Calculated properties

Formula & Space group & System & Theory & V/N [Å³ per atom] \\
\hline
In$_{2}$RhPd & Fm$\bar{3}$m & - & DFT (LDA) & 16.2 \\
HfZrB4 & Pmmm & - & DFT (PBEsol) & 9.9 \\
Ni$_{2}$TaSi$_{2}$ & Fmmm & - & DFT (PBEsol) & 12.6 \\
MoWO$_{6}$ & R3m & at 8 GPa & hybrid DFT (HSE06) & 13.3 \\